| Formula | Space group | System | Method | Remark | Result |
|---|---|---|---|---|---|
| monoclinic Ga$_5$AlAs$_6$ | Pm | neutral As vacancy defect (site 4 of 6), cell size N$_{atoms}$ = 24 | DFT (r2SCAN) | - | theoretical gap between filled and empty levels 0.000 eV |
| Ca3Ag3As2P | P31m | - | DFT-PBEsol | - | theoretical gap between filled and empty levels 0.024 eV |
| Bi$_2$InSbS$_2$Te$_4$ | - | Pb incorporated on the Bi sublattice (site 2 of 2) in a sheet, 1/4 substitution | hybrid DFT (HSE06) | - | theoretical gap between filled and empty levels 0.000 eV |
| monoclinic Ge$_4$SSe$_2$Te | Pm | Sb incorporated on the Se sublattice (site 2 of 2), doped with 25% antimony | PBE+D2 | - | theoretical gap between filled and empty levels 0.000 eV |
| In2PAs | P-4m2 | Cd substituting for In, 12.5% Cd | DFT-PBEsol | - | theoretical gap between filled and empty levels 0.000 eV |
| chalcopyrite copper indium diselenide | - | Si incorporated on the In sublattice, doped with 12.5% silicon | optB88-vdW | - | theoretical gap between filled and empty levels 0.000 eV |
| Al2PbGeI2 | - | Si substituting for Ge in a sheet, 1 in 4 | DFT (LDA) | - | theoretical gap between filled and empty levels 0.000 eV |
| diamond cubic Si | Fd-3m | neutral Si vacancy, 32-atom cell | WC | doubtful: the moment doesn't fit the electron count, so bands are partly filled on this k-mesh | theoretical gap between filled and empty levels 0.000 eV |
| trigonal HfSnSSe$_3$ | P3m1 | As incorporated on the S sublattice, 1/4 substitution | hybrid DFT (HSE06) | doubtful: the step to a band edge, which was taken from another method's bands, may not hold here | theoretical gap between filled and empty levels 0.000 eV |
| 2H-WS2 | P63/mmc | Ga substituting for W, under +4.5% of biaxial strain in the (0001) plane, 1 in 8 | PBE+D3(BJ) | - | theoretical gap between filled and empty levels 0.000 eV |
| tetragonal SrHfSb$_2$Te$_2$ | P4mm | In incorporated on the Sb sublattice, 1/8 substitution | DFT (r2SCAN) | - | theoretical gap between filled and empty levels 0.000 eV |
| tsumoite (bismuth monotelluride) | - | In incorporated on the Bi sublattice (site 1 of 3), 1/18 substitution | DFT (LDA) | - | theoretical gap between filled and empty levels 0.000 eV |
| hexagonal TiSiC$_2$ | P6$_3$mc | As incorporated on the C sublattice (next to 1 Si and 3 Ti), 1/16 substitution | PBE0 | - | theoretical gap between filled and empty levels 1.321 eV; net spin moment of the cell 1 μB; largest spin moment on one atom 0.170 μB |
| rhombohedral InGaSe$_2$ | R3m | - | DFT (LDA) | - | theoretical gap between filled and empty levels 0.091 eV |
| trigonal LaGaTe$_3$ | P3m1 | neutral La vacancy defect, cell size N$_{atoms}$ = 35 | PBE+D3(BJ) | - | theoretical gap between filled and empty levels 0.000 eV |
| B1 lead sulfide | - | In incorporated on the Pb sublattice, 1/16 substitution | LAK | - | theoretical gap between filled and empty levels 0.000 eV |